{"formula": "Mg4Zn4TeSe7", "sg": "Pm", "xc": "HSE06 hybrid DFT", "alloy formation enthalpy from the Pm parent compounds MgZnTe₂ and MgZnSe₂ [meV per atom]": -2.546}